HSE06 hybrid DFT run on intact O2 molecule in the interstitial space of amorphous In–Ga–Zn oxide (In/Ga/Zn = 3/2/1), at a site beside a void where it rests at charge 0 as a triplet O2 molecule, with O bonded to no metal, and O bonded to In at 2.39 Å (remark: a learned potential made the glass; not checked against measurements, and a related check on crystals missed; one site in one model) finished: effective correlation energy U = 0.26 eV
DD-PBE0 run on nitrogen incorporated in place of oxygen in an amorphous oxide of In, Ga and Zn in the atomic ratio 2:1:3, mean over sites (remark: a learned potential made the glass; not checked against measurements, and a related check on crystals missed; a single hole may be bound too weakly) finished: effective correlation energy U = -0.04 eV
r2SCAN meta-GGA run on V_O near the orthorhombic Hf0.5Zr0.5O2(100)/amorphous SiO2 interface, 0.6 Å into the amorphous SiO2 from interface 1, at a site bonded to 1 Hf + 1 Si (remark: one site in one model; includes a wider rearrangement of the stack; not converged with the cell's size; the same calculation in HSE06 missed its lab check) finished: effective correlation energy U (charge +1) = -2.55 eV
HSE06 (relaxed in HSE06) run on interstitial O in amorphous InGaZnO4 of low density (5.24 g/cm³), at a site where it rests at charge 0 as a peroxide ion, with O bonded to In at 2.18 Å, In at 2.21 Å, and O bonded to Ga at 1.96 Å, In at 2.22 Å (remark: a learned potential made the glass; not checked against measurements, and a related check on crystals missed; one site in one model; a lower form of another sort isn't counted) finished: effective correlation energy U = -0.92 eV
HISS run on self-trapped-hole peroxide center with net charge +2 in amorphous In-Ga mixed oxide ([In]:[Ga] = 1:5), on atoms within a few Å of an O site at the top of the valence band, originally bonded to Ga at 1.84 Å, Ga at 1.89 Å, Ga at 1.95 Å (remark: a learned potential made the glass; not checked against measurements, and a related check on crystals missed; a single hole may be bound too weakly; one site in one model) finished: effective correlation energy U = -1.13 eV
HISS run on an interstitial O2 molecule in amorphous In-Ga oxide (In:Ga = 3:1), at a site beside a void where it rests at charge 0 as a triplet O2 molecule, with O bonded to In at 2.64 Å, and O bonded to no metal (remark: a learned potential made the glass; not checked against measurements, and a related check on crystals missed; one site in one model) finished: effective correlation energy U = 0.47 eV
HISS run on O interstitial in 3:1:1 (In:Ga:Zn) amorphous In-Ga-Zn oxide, at a site where it rests at charge 0 as a peroxide ion, with O bonded to In at 2.19 Å, In at 2.24 Å, and O bonded to Zn at 2.05 Å, In at 2.21 Å, In at 2.22 Å (remark: a learned potential made the glass; not checked against measurements, and a related check on crystals missed; a single hole may be bound too weakly; one site in one model) finished: effective correlation energy U = -0.73 eV
r2SCAN meta-GGA run on a Si dangling bond (backed by three Si) near the interface of HfSiO4 on Si(001), 0.6 Å into the Si from interface 2, the lower (001) face of Si against HfSiO4 (remark: one site in one model; the same calculation in HSE06 failed its lab check) finished: effective correlation energy U (charge 0) = 0.78 eV
r2SCAN meta-GGA run on interstitial O atom in the vicinity of the SiO2/Si3N4 interface, 0.5 Å into the amorphous Si3N4 from interface 1, bonded to 2 Si at charge +1, bonded to 2 Si at charge -2 (remark: one site in one model; the defect moves or rebonds away from this site; its depth differs with its charge; the same calculation in HSE06 missed its lab check) finished: effective correlation energy U (charge 0) = 0.96 eV, effective correlation energy U (charge -1) = 0.56 eV
TASK run on Ag interstitial near the amorphous HfO2/amorphous In3GaZn2O8 interface, 0.5 Å into the amorphous In3GaZn2O8 from interface 2, bonded to 4 O at charge +3, bonded to 3 O + 1 Zn at charge +1 (remark: one site in one model; includes a wider rearrangement of the stack; the same calculation in HSE06 missed its lab check) finished: effective correlation energy U (charge +2) = 0.24 eV
r2SCAN meta-GGA run on O-O dimer formed by self-trapped holes (peroxide, defect charge +2) in an amorphous oxide with cation ratio In:Ga:Zn = 2:3:1, on atoms within a few Å of an O site at the top of the valence band, originally bonded to Zn at 1.92 Å, Zn at 1.94 Å, In at 2.02 Å (remark: a learned potential made the glass; not checked against measurements, and a related check on crystals missed; a single hole may be bound too weakly; one site in one model; the holes would rather be in the valence band) finished: effective correlation energy U = -0.09 eV
r2SCAN meta-GGA run on O interstitial in 2:1:1 (In:Ga:Zn) amorphous In-Ga-Zn oxide, at a site where it rests at charge 0 as a peroxide ion, with O bonded to In at 2.19 Å, In at 2.19 Å, and O bonded to Zn at 1.94 Å, Zn at 2.04 Å (remark: a learned potential made the glass; not checked against measurements, and a related check on crystals missed; a single hole may be bound too weakly; one site in one model) finished: effective correlation energy U = -0.03 eV
HISS run on nitrogen incorporated in place of oxygen in an amorphous oxide of In, Ga and Zn in the atomic ratio 1:1:2, at an O site originally bonded to Zn at 1.94 Å, Zn at 2.00 Å, In at 2.12 Å, Ga at 2.14 Å (remark: a learned potential made the glass; not checked against measurements, and a related check on crystals missed; a single hole may be bound too weakly; one site in one model) finished: effective correlation energy U = 0.11 eV
HISS run on near-interface oxygen vacancy in a-Al2O3/a-InGaZnO4, 4.3 Å into the amorphous Al2O3 from interface 1, at a site bonded to 4 Al (remark: one site in one model; includes a wider rearrangement of the stack; a lower structure may be missing; the same calculation in HSE06 missed its lab check) finished: effective correlation energy U (charge +1) = 0.07 eV
r2SCAN meta-GGA run on O vacancy in the near-interface region of crystalline monoclinic HfO2(001) on amorphous SiO2, 2.0 Å into the amorphous SiO2 from interface 1, at a site bonded to 2 Si (remark: one site in one model; a nearby site is lower; a lower state of another sort isn't counted; the same calculation in HSE06 missed its lab check) finished: effective correlation energy U (charge +1) = -0.14 eV
HISS run on O vacancy near the interface of SiO2 on the polar faces of GaN, 1.2 Å into the amorphous SiO2 from interface 1, the Ga face, (0001), of GaN against SiO2, at a site bonded to 1 Ga + 1 Si (remark: one site in one model; the same calculation in HSE06 missed its lab check) finished: effective correlation energy U (charge +1) = -0.34 eV
HSE06 hybrid DFT run on silicon vacancy (V_Si) near the interface of SiO2 with (001)-oriented Si0.75Ge0.25 coherently strained to silicon, 4.8 Å into the Si0.75Ge0.25 from interface 2, at a site bonded to 1 Ge + 3 Si (remark: one site in one model; a nearby site is lower; a lower state of another sort isn't counted; includes a wider rearrangement of the stack; this method missed its lab check) finished: effective correlation energy U (charge -1) = 0.38 eV
HSE06 hybrid DFT run on SiO2 on Si(001) (model 2), Si dangling bond (backed by three Si, a model of the Pb1 centre) near the interface, 1.1 Å into the Si from interface 2 (remark: one site in one model; this method failed its lab check) finished: effective correlation energy U (charge 0) = 1.06 eV
HSE06 hybrid DFT run on interstitial H atom near the interface of a HfO2 layer on Si(001), 3.7 Å into the Si from interface 1, the upper (001) face of Si against HfO2, bonded to 2 Si at charge +1, bonded to 1 Si at charge -1 (remark: one site in one model; its depth differs with its charge; this method missed its lab check) finished: effective correlation energy U (charge 0) = -0.03 eV
r2SCAN meta-GGA run on intact O2 molecule in the interstitial space of amorphous In–Ga–Zn oxide (In/Ga/Zn = 1/3/2), at a site beside a void where it rests at charge 0 as a triplet O2 molecule, with O bonded to no metal, and O bonded to no metal (remark: a learned potential made the glass; not checked against measurements, and a related check on crystals missed; one site in one model) finished: effective correlation energy U = 0.25 eV
r2SCAN meta-GGA run on nitrogen vacancy near the Al2O3/Al0.25Ga0.75N(0001) interface, 6.1 Å into the Al0.25Ga0.75N from interface 2, the N face, (000-1), of Al0.25Ga0.75N against Al2O3, at a site bonded to 1 Al + 3 Ga (remark: one site in one model; the same calculation in HSE06 missed its lab check) finished: effective correlation energy U (charge +2) = 0.01 eV, effective correlation energy U (charge +1) = 2.64 eV, effective correlation energy U (charge 0) = 0.30 eV
r2SCAN meta-GGA run on an O vacancy near the interface of SiO2 on 4H-SiC(11-20), 4.7 Å into the amorphous SiO2 from interface 2, at a site bonded to 2 Si (remark: one site in one model; not converged with the cell's size; the same calculation in HSE06 missed its lab check) finished: effective correlation energy U (charge +1) = -1.29 eV
r2SCAN meta-GGA run on self-trapped-hole peroxide center with net charge +2 in amorphous In-Zn mixed oxide ([In]:[Zn] = 2:1), on atoms within a few Å of an O site at the top of the valence band, originally bonded to Zn at 1.89 Å, Zn at 1.90 Å, Zn at 1.94 Å, Zn at 2.02 Å (remark: a learned potential made the glass; not checked against measurements, and a related check on crystals missed; a single hole may be bound too weakly; one site in one model; includes a lasting rearrangement of the glass; a lower form of another sort isn't counted; the holes would rather be in the valence band) finished: effective correlation energy U = -0.79 eV
r2SCAN meta-GGA run on oxygen vacancy near the Al2O3/GaN(0001) interface, 2.7 Å into the amorphous Al2O3 from interface 1, the Ga face, (0001), of GaN against Al2O3, at a site bonded to 3 Al (remark: one site in one model; includes a wider rearrangement of the stack; a nearby site is lower; a lower state of another sort isn't counted; the carrier is trapped on other atoms nearby; not converged with the cell's size; a lower structure may be missing; the same calculation in HSE06 missed its lab check) finished: effective correlation energy U (charge +1) = -0.87 eV
HSE06 hybrid DFT run on V_N near the interface of coherently strained Al0.25Ga0.75N on GaN(0001), 3.6 Å into the GaN from interface 2, the N face, (000-1), of GaN against Al0.25Ga0.75N, at a site bonded to 4 Ga (remark: one site in one model; this method missed its lab check) finished: effective correlation energy U (charge +2) = -0.11 eV, effective correlation energy U (charge +1) = 2.66 eV, effective correlation energy U (charge 0) = 0.07 eV
HSE06 (relaxed in HSE06) run on N_O defect in a-In-Zn-O (In/Zn = 1/3), at an O site originally bonded to Zn at 1.93 Å, Zn at 2.02 Å, Zn at 2.03 Å, In at 2.11 Å (remark: a learned potential made the glass; not checked against measurements, and a related check on crystals missed; one site in one model) finished: effective correlation energy U = -0.13 eV
HISS run on H interstitial near the amorphous HfO2/amorphous In2O3 interface, 5.4 Å into the amorphous HfO2 from interface 2, bonded to 1 O at charge +1, bonded to 2 Hf at charge -1 (remark: one site in one model; the same calculation in HSE06 missed its lab check) finished: effective correlation energy U (charge 0) = -4.73 eV
HSE06 hybrid DFT run on N vacancy near the interface of Si3N4 on the polar faces of Al0.25Ga0.75N, 1.4 Å into the amorphous Si3N4 from interface 2, the N face, (000-1), of Al0.25Ga0.75N against Si3N4, at a site bonded to 3 Si (remark: one site in one model; not converged with the cell's size; this method missed its lab check) finished: effective correlation energy U (charge 0) = -1.12 eV
HSE06 (relaxed in HSE06) run on O-O dimer formed by self-trapped holes (peroxide, defect charge +2) in an amorphous oxide with cation ratio In:Ga:Zn = 4:1:1, on atoms within a few Å of an O site at the top of the valence band, originally bonded to Ga at 1.83 Å, Zn at 1.94 Å, Zn at 2.10 Å, In at 2.17 Å (remark: a learned potential made the glass; not checked against measurements, and a related check on crystals missed; one site in one model; includes a lasting rearrangement of the glass; a lower form of another sort isn't counted) finished: effective correlation energy U = -0.94 eV
HSE06 hybrid DFT run on N on O's site in amorphous In-Ga-Zn oxide (In:Ga:Zn = 1:4:1), at an O site originally bonded to Ga at 1.82 Å, Ga at 2.03 Å, Ga at 2.18 Å, In at 2.34 Å (remark: a learned potential made the glass; not checked against measurements, and a related check on crystals missed; a single hole may be bound too weakly; one site in one model) finished: effective correlation energy U = -0.07 eV
HSE06 hybrid DFT run on interstitial H near the interface of amorphous HfO2 on amorphous InGa3Zn2O8, 1.4 Å into the amorphous InGa3Zn2O8 from interface 1, bonded to 1 O at charge +1, bonded to 1 In + 1 Zn at charge -1 (remark: one site in one model; includes a wider rearrangement of the stack; this method missed its lab check) finished: effective correlation energy U (charge 0) = -4.35 eV
r2SCAN meta-GGA run on amorphous Ga-Zn-O (Ga:Zn = 2:1) containing one interstitial O2 molecule, at a site beside a void where it rests at charge 0 as a triplet O2 molecule, with O bonded to no metal, and O bonded to no metal (remark: a learned potential made the glass; not checked against measurements, and a related check on crystals missed; one site in one model) finished: effective correlation energy U = -0.24 eV